{"formula": "zinc-blende boron nitride", "case": "Cu atom occupying a B lattice site, net charge -2 per defect, number density 1 x 10^20/cm^3, scattering by free charge carriers excluded", "xc": "HSE06 (partly with r2SCAN force constants) + T-matrix and Boltzmann transport", "remark": "the same calculation in r2SCAN missed its lab check on dopants that give free carriers; from a small supercell, whose images affect the defect strongly", "mean phonon-defect scattering rate from the mass change alone (3 THz) [ns⁻¹]": 0.46, "mean phonon-defect scattering rate from the mass change alone (4 THz) [ns⁻¹]": 1.8, "mean phonon-defect scattering rate from the mass change alone (6 THz) [ns⁻¹]": 18, "mean phonon-defect scattering rate from the mass change alone (8 THz) [ns⁻¹]": 210, "mean phonon-defect scattering rate from the mass change alone (12 THz) [ns⁻¹]": 140, "mean phonon-defect scattering rate from the mass change alone (16 THz) [ns⁻¹]": 68}
{"formula": "alpha-Al2O3", "sg": "R-3c", "case": "Er on Al's site, neutral, 1e20 defects/cm³", "xc": "PBEsol (partly with r2SCAN force constants) + T-matrix and Boltzmann transport", "remark": "the same calculation in r2SCAN missed its lab check", "mean phonon-defect scattering rate from the mass change alone (2 THz) [ns⁻¹]": 3.7, "mean phonon-defect scattering rate from the mass change alone (3 THz) [ns⁻¹]": 55, "mean phonon-defect scattering rate from the mass change alone (4 THz) [ns⁻¹]": 500, "mean phonon-defect scattering rate from the mass change alone (6 THz) [ns⁻¹]": 83, "mean phonon-defect scattering rate from the mass change alone (8 THz) [ns⁻¹]": 67, "mean phonon-defect scattering rate from the mass change alone (12 THz) [ns⁻¹]": 39}
{"formula": "IGZO (ZnInGaO4)", "sg": "R3m", "case": "Al atom occupying a Ga lattice site, modeled as ordered, uncharged defects at 1E20/cm³", "xc": "PBEsol (partly with r2SCAN force constants) + T-matrix and Boltzmann transport", "remark": "the same calculation in r2SCAN missed its lab check; the real, disordered material conducts heat much less well", "mean phonon-defect scattering rate from the mass change alone (0.5 THz) [ns⁻¹]": 0.0023, "mean phonon-defect scattering rate from the mass change alone (1 THz) [ns⁻¹]": 0.034, "mean phonon-defect scattering rate from the mass change alone (1.5 THz) [ns⁻¹]": 0.17, "mean phonon-defect scattering rate from the mass change alone (2 THz) [ns⁻¹]": 0.48, "mean phonon-defect scattering rate from the mass change alone (3 THz) [ns⁻¹]": 1.1, "mean phonon-defect scattering rate from the mass change alone (4 THz) [ns⁻¹]": 4.2}
{"formula": "3C-carborundum", "case": "Ba atom occupying a C lattice site, net charge +4 per defect, number density 1 x 10^20/cm^3, scattering by free charge carriers excluded", "xc": "HSE06 (partly with r2SCAN force constants) + T-matrix and Boltzmann transport", "remark": "the same calculation in r2SCAN missed its lab check on dopants that give free carriers; from a small supercell, whose images affect the defect strongly", "mean phonon-defect scattering rate from the mass change alone (2 THz) [ns⁻¹]": 1.8, "mean phonon-defect scattering rate from the mass change alone (3 THz) [ns⁻¹]": 17, "mean phonon-defect scattering rate from the mass change alone (4 THz) [ns⁻¹]": 160, "mean phonon-defect scattering rate from the mass change alone (6 THz) [ns⁻¹]": 230, "mean phonon-defect scattering rate from the mass change alone (8 THz) [ns⁻¹]": 76, "mean phonon-defect scattering rate from the mass change alone (12 THz) [ns⁻¹]": 75}
{"formula": "beta-Ga2O3", "sg": "C2/m", "case": "P on O's site, threefold (two tetrahedral Ga neighbors) O site, charge -1, P relaxed off the site, no free-carrier scattering, 1e20 defects/cm³", "xc": "r2SCAN + T-matrix and Boltzmann transport", "remark": "this method missed its lab check on dopants that give free carriers; the longest shear waves are probably too slow", "mean phonon-defect scattering rate from the mass change alone (1 THz) [ns⁻¹]": 0.0035}
{"formula": "zinc-blende indium(III) phosphide", "case": "Ag atom occupying an In lattice site, net charge -2 per defect, number density 1 x 10^20/cm^3, scattering by free charge carriers excluded", "xc": "r2SCAN + T-matrix and Boltzmann transport", "remark": "this method missed its lab check on dopants that give free carriers; the change in the bonds probably reaches beyond the atoms calculated", "mean phonon-defect scattering rate from the mass change alone (0.5 THz) [ns⁻¹]": 0.00019, "mean phonon-defect scattering rate from the mass change alone (1 THz) [ns⁻¹]": 0.0044, "mean phonon-defect scattering rate from the mass change alone (1.5 THz) [ns⁻¹]": 0.050, "mean phonon-defect scattering rate from the mass change alone (2 THz) [ns⁻¹]": 0.42, "mean phonon-defect scattering rate from the mass change alone (3 THz) [ns⁻¹]": 0.58}
{"formula": "c-elemental silicon", "case": "Sc on a lattice site, charge state +1, off-center Sc, free-carrier scattering neglected, defect concentration 1×10²⁰ cm⁻³", "xc": "HSE06 (partly with r2SCAN force constants) + T-matrix and Boltzmann transport", "remark": "the same calculation in r2SCAN missed its lab check on dopants that give free carriers; rough, as its electronic state depends on the k-points; rough, as it relaxed to another structure than r2SCAN's; that move may be an artifact of one k-point; rough, as its distortion may be an artifact of one k-point", "mean phonon-defect scattering rate from the mass change alone (1 THz) [ns⁻¹]": 0.0097, "mean phonon-defect scattering rate from the mass change alone (1.5 THz) [ns⁻¹]": 0.054, "mean phonon-defect scattering rate from the mass change alone (2 THz) [ns⁻¹]": 0.20, "mean phonon-defect scattering rate from the mass change alone (3 THz) [ns⁻¹]": 2.2, "mean phonon-defect scattering rate from the mass change alone (4 THz) [ns⁻¹]": 15, "mean phonon-defect scattering rate from the mass change alone (6 THz) [ns⁻¹]": 12}
{"formula": "wurtzite aluminium nitride", "case": "Y atom occupying an Al lattice site, defect conc. 1E20/cm³, charge 0", "xc": "r2SCAN + T-matrix and Boltzmann transport", "remark": "this method missed its lab check", "mean phonon-defect scattering rate from the mass change alone (2 THz) [ns⁻¹]": 0.75, "mean phonon-defect scattering rate from the mass change alone (3 THz) [ns⁻¹]": 5.5, "mean phonon-defect scattering rate from the mass change alone (4 THz) [ns⁻¹]": 33, "mean phonon-defect scattering rate from the mass change alone (6 THz) [ns⁻¹]": 200, "mean phonon-defect scattering rate from the mass change alone (8 THz) [ns⁻¹]": 60, "mean phonon-defect scattering rate from the mass change alone (12 THz) [ns⁻¹]": 62}
{"formula": "cubic gallium(III) arsenide", "case": "Te atom occupying an As lattice site, net charge +1 per defect, number density 1 x 10^20/cm^3, scattering by free charge carriers excluded", "xc": "r2SCAN + T-matrix and Boltzmann transport", "remark": "this method missed its lab check on dopants that give free carriers", "mean phonon-defect scattering rate from the mass change alone (0.5 THz) [ns⁻¹]": 0.0064, "mean phonon-defect scattering rate from the mass change alone (1 THz) [ns⁻¹]": 0.13, "mean phonon-defect scattering rate from the mass change alone (1.5 THz) [ns⁻¹]": 1.3, "mean phonon-defect scattering rate from the mass change alone (2 THz) [ns⁻¹]": 10, "mean phonon-defect scattering rate from the mass change alone (3 THz) [ns⁻¹]": 6.3, "mean phonon-defect scattering rate from the mass change alone (4 THz) [ns⁻¹]": 3.5}
{"formula": "cubic diamond (carbon)", "case": "Sb on a lattice site, net charge +1 per defect, number density 1 x 10^20/cm^3, scattering by free charge carriers excluded", "xc": "PBEsol (partly with r2SCAN force constants) + T-matrix and Boltzmann transport", "remark": "the same calculation in r2SCAN missed its lab check on dopants that give free carriers; from a small supercell, whose images affect the defect strongly", "mean phonon-defect scattering rate from the mass change alone (4 THz) [ns⁻¹]": 7.3, "mean phonon-defect scattering rate from the mass change alone (6 THz) [ns⁻¹]": 150, "mean phonon-defect scattering rate from the mass change alone (8 THz) [ns⁻¹]": 780, "mean phonon-defect scattering rate from the mass change alone (12 THz) [ns⁻¹]": 96, "mean phonon-defect scattering rate from the mass change alone (16 THz) [ns⁻¹]": 59, "mean phonon-defect scattering rate from the mass change alone (24 THz) [ns⁻¹]": 80}
{"formula": "cubic boron monoarsenide", "case": "Cu atom occupying a B lattice site, net charge -2 per defect, number density 1 x 10^20/cm^3, scattering by free charge carriers excluded", "xc": "r2SCAN + T-matrix and Boltzmann transport", "remark": "this method missed its lab check on dopants that give free carriers", "mean phonon-defect scattering rate from the mass change alone (1.5 THz) [ns⁻¹]": 0.12, "mean phonon-defect scattering rate from the mass change alone (2 THz) [ns⁻¹]": 0.45, "mean phonon-defect scattering rate from the mass change alone (3 THz) [ns⁻¹]": 3.7, "mean phonon-defect scattering rate from the mass change alone (4 THz) [ns⁻¹]": 27, "mean phonon-defect scattering rate from the mass change alone (6 THz) [ns⁻¹]": 20, "mean phonon-defect scattering rate from the mass change alone (8 THz) [ns⁻¹]": 11}
{"formula": "zinc-blende GaP", "sg": "F-43m", "case": "W on Ga's site, charge +1, 2 unpaired electrons, no free-carrier scattering, 1e20 defects/cm³", "xc": "HSE06 (partly with r2SCAN force constants) + T-matrix and Boltzmann transport", "remark": "the same calculation in r2SCAN missed its lab check on dopants that give free carriers; leaves out scattering by the defect's spin or reorientation; from a small supercell, whose images affect the defect strongly", "mean phonon-defect scattering rate from the mass change alone (0.5 THz) [ns⁻¹]": 0.025, "mean phonon-defect scattering rate from the mass change alone (1 THz) [ns⁻¹]": 0.57, "mean phonon-defect scattering rate from the mass change alone (1.5 THz) [ns⁻¹]": 6.1, "mean phonon-defect scattering rate from the mass change alone (2 THz) [ns⁻¹]": 87, "mean phonon-defect scattering rate from the mass change alone (3 THz) [ns⁻¹]": 42}